* FeMoAl intermetallic (space group P-3m1): LAK (remark: not the ground state; doubtful) calculated bandgap energy 0.00 eV
* cadmium tin oxide (Cd2Sn3O8) (space group C2/m): SevenNet-0 (machine-learned potential) formation energy -1.50 eV per atom
* Rb4AuBr3 (space group Cmmm): vdW-DF-cx calculated minimum vertical band gap 3.611 eV
* europium iron germanide (EuFeGe3) (space group I4mm): SevenNet-l3i5 (machine-learned potential) elastic constant C44 22.99 GPa, ν (Hill average) 0.365, vL (polycrystal) 4.011 km/s, shear sound speed (polycrystalline) 1.852 km/s, Debye characteristic temperature from elastic data 233.8 K
* PtAl3 intermetallic (space group Pm-3m): HSE06 hybrid DFT calculated bandgap energy 0.00 eV
* K2GeBr4 (space group C2/m), +1% biaxial strain in the (001) plane: PET-MAD-S 1.6 (machine-learned potential) mean atomic volume 32.2 Å³ per atom
* 9R-barium ruthenate (space group R-3m), -0.8% uniaxial strain along [0001]: PET-MAD-S 1.6 (machine-learned potential) lowest q = 0 optical phonon frequency ν_opt (minus sign if imaginary) 49.55 cm^-1
* indium gold antimonide (InAu2Sb) (space group Pm), -0.75% uniaxial strain along [010]: vdW-DF3-opt1 DOS within ~0.2 eV of EF 0.401 states/eV per atom, ⟨vF⟩ 8.924 10⁵ m/s